Simulation summary

According to r2SCAN+rVV10, CsZnScS3 (Cmcm) has a crystallographic density D_x of 3.82 g cm⁻³ and a cohesive energy (E_coh) of 4.34 eV/atom.

At the r2SCAN+rVV10 level, BiCuSe2 (P3m1, no. 156) shows a magnetization M of 0.0 μ_B/atom.

At the DFT (PBEsol) level, the (01-12) surface of Mo3NiGe4 (R3) (no spin) shows a surface energy σ of 1.8 J/m².

At the DFT (r2SCAN) level, Al2GeC (P63/mmc, no. 194) shows a formation energy of 0.0 eV/atom.